Computed values

1. smithsonite (ZnCO3) in R-3c, +1.5% biaxial strain in the (0001) plane: PBEsol a 4.735 Å, c-axis length 14.65 Å, ρ_calc 4.390 g cm⁻³, mean NN distance 1.461 Å, shortest Zn nearest-neighbour distance 2.123 Å, distance from Zn to its farthest first-shell neighbor 2.123 Å [experiment: unstrained ZnCO3 (hexagonal, R-3c): density 4.4 g/cm³ (293 K); unstrained ZnCO3 (smithsonite, R-3c): a = 4.651, c = 14.977 Å]
2. Ga4P3As in Cm: PBE a 13.05 Å, b 3.938 Å, c-axis length 6.814 Å, ρ_calc 4.303 g cm⁻³, mean NN distance 2.393 Å, β (conventional cell) 100.1 deg
3. LaLuAl2O6 in R32: PBE a 5.351 Å, c-axis length 12.97 Å, ρ_calc 7.184 g cm⁻³, mean NN distance 1.997 Å
4. HfVO4 in P-421m, +2% biaxial strain in the (001) plane: PBEsol a 4.777 Å, c-axis length 6.016 Å, ρ_calc 7.099 g cm⁻³, mean NN distance 1.948 Å, shortest Hf nearest-neighbour distance 2.063 Å, distance from Hf to its farthest first-shell neighbor 2.113 Å